Simulation summary

| Formula | Symmetry | Functional | Result |
|---|---|---|---|
| TaSiSe | P4/nmm | r²SCAN+rVV10 | Vzz at the Ta nucleus -0.95 ×10²¹ V/m²; EFG asymmetry (Ta) 0.00; Ta quadrupolar coupling constant CQ (absolute value) 73.0 MHz; position of the highest-frequency peak in the tantalum NQR spectrum 15.6 MHz; Vzz at the Si nucleus -3.82 ×10²¹ V/m²; EFG asymmetry (Si) 0.00 |
| Np2Be4AlSi3 | P-4m2 | r2SCAN | ħω_p (intraband, unscreened) 3.56 eV; minimum Drude plasma frequency over polarization directions 2.56 eV; lowest plasmon frequency 16.76 eV; solar energy absorption of an opaque layer 46 %; luminous transmittance of a 10 nm thick film 25 %; hyperbolic bandwidth 0.00 eV |
| Na2S2O3 | P2_1/c | r2SCAN | bulk modulus under hydrostatic loading 29.7 GPa |
| C15 ScIr2 | Fd-3m | r2SCAN | interband contribution to ε2 at 0.5 eV 79; interband contribution to ε2 at 0.75 eV 81; interband contribution to ε2 at 1 eV 66; interband contribution to ε2 at 1.25 eV 49; interband contribution to ε2 at 1.5 eV 41; interband contribution to ε2 at 2 eV 54 |
| TiS2 | P63/mmc | r²SCAN+rVV10 shifted to the HSE06 gap | calculated absorption threshold measured from the band-gap energy 0.56 eV; direct absorption edge (α = 10 μm⁻¹) 1.23 eV; direct optical absorption coefficient α at λ = 589 nm 23 per μm; maximum theoretical PV efficiency for a 0.5-micrometer-thick absorber (direct absorption only) 12.1 % |
| Zr4CON2 | P2/m | r2SCAN | ħω_p (intraband, unscreened) 5.59 eV; minimum Drude plasma frequency over polarization directions 4.13 eV; lowest plasmon frequency 15.69 eV; quasi-static Q_LSPR (−ε1/ε2) at 633 nm 1.3; solar energy absorption of an opaque layer 28 %; luminous transmittance of a 10 nm thick film 46 % |
| CuI | P-3m1 | r²SCAN+rVV10 | average atomic basin volume of copper from Bader analysis 14.4 Å^3; average atomic basin volume of iodine from Bader analysis 38.0 Å^3 |
| PdPtAgIn | F-43m | r2SCAN | ΔEf -0.4 eV per atom |
| Sc3Ru3GeSi2 | P-62m | r2SCAN | CIELAB lightness L* 75; CIELAB a* 5; yellowness (b*) -1; C*ab 5 |
| C16H12CoN6S2 | C2/c | HSE06 | calculated Eg^dir 3.33 eV |
| CsBiSe2 | R-3m | r²SCAN shifted to the HSE06 gap + spin-orbit coupling | long-wavelength refractive index 3.09; ion-clamped dielectric constant 9.55; index of refraction at 589 nm 3.71; optical birefringence (λ → ∞) 0.344; 589 nm birefringence 0.561; direct absorption edge (α = 1 μm⁻¹) 1.57 eV |
| Mn3Ti(PO4)4 | Pm | r²SCAN+U | ΔEf -2.5 eV per atom |
| Y3Zr2TaN6 | C2/m | r2SCAN | ΔEf -1.8 eV per atom |
| AlMoO3 | P21/m | HSE06 | maximum absolute site-projected moment within Mo spheres 1.65 Bohr magnetons |
| C10H12O3 | P-1 | r²SCAN+rVV10 | energy separation between the two highest valence bands 0.09 eV |
| SrScPt2Cu | I-4m2 | r2SCAN | average atomic basin volume of strontium from Bader analysis 18.0 Å^3; average atomic basin volume of scandium from Bader analysis 11.2 Å^3; average atomic basin volume of platinum from Bader analysis 28.4 Å^3; average atomic basin volume of copper from Bader analysis 16.8 Å^3 |
| RbTlMgCl4 | P2_1/m | r2SCAN | r2SCAN-calculated gap in the absence of spin-orbit effects 4.32 eV |
| Cu6ZnAl5 | Immm | r2SCAN | cell volume per atom 13 Å³/atom |
| TiVBi | I4/mmm | r²SCAN+rVV10 | resistivity × MFP, worst axis 230 ×10⁻¹⁶ Ω m² |
| Y5Se2S5 | C2/m | r2SCAN | shear modulus G 36.9 GPa; Young's modulus (Y) 95.5 GPa; negative ratio of transverse to axial strain 0.29; crystal density 4.43 g/cm3; bulk modulus under hydrostatic loading 76.4 GPa; AU 0.54 |
| FeRuAl2 | P4/mmm | r2SCAN | density of states at the Fermi energy 0.46 per eV per atom |
| AgCuSb2Se4 | C2 | r²SCAN+rVV10 | absorption cross section per unit volume of a small sphere in water from 400 to 700 nm 9.4 μm²/μm³; absorption cross section per unit volume of a small sphere in water from 700 to 1350 nm 1.7 μm²/μm³ |
| Cu2Mg3(AsO4)3 | C2/c | r2SCAN | As–O nearest-neighbor distance 1.68 Å; Cu–O nearest-neighbor distance 1.86 Å; Mg–O nearest-neighbor distance 2.04 Å |
| Ti3OCl7 | Cm | r²SCAN+U+rVV10 | m*_DOS,h 12 m₀; hole effective density of states (Nv) at 300 K 1.1e+21 cm⁻³; energy separation to the next valence band of the same spin 0.13 eV |